Calculated properties

compound  symmetry  system  method  remark  result
bare amorphous InGaZnO4  -  F atom (bonded to Mo; one of 4 alike) of intact adsorbed MoF6, coverage 0.86 per nm²  HSE06 ΔSCF on r2SCAN+rVV10 geometries  its lab check passed, but had no case like this; one small patch, and a learned potential made the glass; partly dissociated, with a bond stretched by over 18%; a bond of the surface opens; less sure, as electrons probably drifted into a level that the hole pulls down  fluorine 1s ionisation energy referred to the adsorbate-free surface's vacuum level after calibration against a single measured line 691.22 eV
YSi  Cmcm  chlorine displaced off-center from the yttrium lattice site  r2SCAN  -  ΔV_rel, 192-site supercell 3.0 Å³; shortest defect–Si distance 2.44 Å; off-centre displacement of the Cl defect atom from its site 1.13 Å; Bader charge of the Cl defect atom -0.85 e
silanol-terminated SiO2(101) in the α-cristobalite structure, αOH = 4.9 OH/nm² (single silanols only)  -  reaction O-SiPh(OMe)2* + H2O → O-SiPh(OH)(OMe)* + MeOH (co-reactant's ligand exchange; following O-H* + SiPh(OMe)3 → O-SiPh(OMe)2* + MeOH; the grafted Si is bonded to one O of the surface), 1.63 nm² cell  rev-vdW-DF2//r2SCAN+rVV10  r2SCAN+rVV10 missed its lab check on barriers; a higher saddle may lie on the way  activation barrier relative to the adsorbed state 1.20 eV; ΔE‡ measured from the infinitely separated reactants 0.48 eV; reverse barrier from the adsorbed products 1.09 eV
amorphous In-Ga-Zn-O (In:Ga:Zn = 4:2:3)  -  O atom (of a hydroxyl; neighbours Ga at 1.96 Å (which has 3 O), Zn at 1.99 Å (4 O), In at 2.30 Å (5 O); H at 1.035 Å; 1.04 Å from the defect) at an O vacancy holding two H (charge +2; as one H on metal and a hydroxyl; the missing O was bonded to 2 In and 2 Ga; nearest metals Ga at 1.8 Å, Ga at 2.2 Å, In at 2.4 Å, In at 2.5 Å and Zn at 3.5 Å)  r2SCAN ΔSCF  a learned potential made the glass; without the cell's charged background, about 0.2 eV higher per unit of positive charge  O 1s core-level binding energy shift relative to the O average in the defect-free film 1.89 eV
CsCl-type AlOs  -  -  LAK  not checked against measurements  specific Sharvin conductance, (001) plane 1.25 ×10¹⁵ S/m²; specific Sharvin conductance, (110) plane 1.34 ×10¹⁵ S/m²; specific Sharvin conductance, (111) plane 1.36 ×10¹⁵ S/m²; average Sharvin conductance per unit area over all plane orientations 1.33 ×10¹⁵ S/m²
wurtzite-structure Al0.83Sc0.17N with 8.33% of its cation sites occupied by Gd  -  stress-free, one quasi-random Al36Sc8Gd4N48 cell, single domain  r2SCAN  not checked against measurements  C11 305 GPa; C12 144 GPa; C13 122 GPa; C33 255 GPa; C44 96 GPa
ferroelectric LiNbO3  R3c  interstitial As  r2SCAN  the guest may have taken a host atom's site  r_min(As–O), charge state q = +5 1.82 Å; r_min(As–O), charge state q = +3 1.93 Å
hexagonal GaN  -  Li_{Ga}, net spin 1 μB at charge -1 and 0 μB at charge -2  DD-r2SCAN  -  E(1−/2−) - E_VBM 1.45 eV; E_CBM - E(1−/2−) 2.24 eV
reaction Ni(iPr-dad)2(g) + Si2H6(g) → NiSi2(s) + 4 CH3C(CH2)NH2(g) + 2 C2H4(g) + H2(g)  -  iPr-dad: 1,4-diisopropyl-1,4-diazabutadiene  optB88-vdW//rev-vdW-DF2  this method missed its lab check, putting depositions too far uphill  ΔE_rxn (electronic) 0.85 eV; ΔG_rxn (200 °C, each gas at 1 bar) -3.22 eV; ΔG_rxn (300 °C, each gas at 1 bar) -4.06 eV; ΔG_rxn (400 °C, each gas at 1 bar) -4.89 eV
the aqueous cleavage of the Si-O bond of Si(OH)3-OSiF3 (a cluster model of SiO2) by OH⁻  -  3 further explicit waters, etchant at 1 mol/L, an alternative to the lowest path found, associative path  ωB97M-V/SMD//B3LYP-D4  this method missed its lab check  ΔG‡(25 °C, largest rise from reactants or any earlier minimum) 61.7 kJ mol⁻¹
electron-attachment-induced fragmentation of gaseous Cu(OH) into OH⁻ and a neutral copper atom  -  -  ωB97M-V//ωB97X-D3(BJ)  not checked against measurements  thermodynamic threshold (T = 0 K) 1.44 eV
Pt(111) with adsorbed CH3CH2C  -  -  rev-vdW-DF2  this method missed its lab check  E_f (vs. CH4(g), H2(g)) 1.31 eV
gas-phase reaction Ba(OEt)2 → Ba(OEt) + OEt  -  -  a collision-limit estimate on PBE0-D3(BJ)  not checked against measurements  common logarithm of an upper bound on the high-pressure-limit rate constant in s⁻¹ at 200 °C -21.7; common logarithm of an upper bound on the high-pressure-limit rate constant in s⁻¹ at 300 °C -14.6; common logarithm of an upper bound on the high-pressure-limit rate constant in s⁻¹ at 400 °C -9.7
AsH2⁻ formation through loss of neutral SiH3 in DEA to gaseous AsH2(SiH3)  -  -  CCSD(T)//ωB97X-D3(BJ)  not checked against measurements  thermodynamic threshold (T = 0 K) 1.49 eV
HfO2 (polar orthorhombic Pca2₁) doped with Er on 12.5% of the cation sublattice and charge-balanced by vacancies on 3.12% of O sites  -  stress-free, one quasi-random Hf28Er4O62 cell, single domain, axis 1 the long one and 3 along the polarization as counted from fluorite  LDA  not checked against measurements  piezoelectric stress coefficient e33 -0.77 C/m²; piezoelectric stress coefficient e31 0.31 C/m²; piezoelectric stress coefficient e32 -0.97 C/m²; piezoelectric stress coefficient e15 0.33 C/m²; piezoelectric stress coefficient e24 0.80 C/m²
a free-standing (110) film of 4 cation layers cut from tetragonal (P42/nmc) ZrO2  -  indexed on a 3.6 × 3.6 × 5.2 Å cell, with 2 × (O replaced by 2 F) on each face per 26 Å² cell  r2SCAN+rVV10  not checked against measurements; the film left that phase as it relaxed, and what it became depends on the search  mean cation–anion bond length in cation layer 1 (numbered from the surface, average of the two faces) 2.092 Å; mean cation–anion bond length in cation layer 2 (numbered from the surface, average of the two faces) 2.126 Å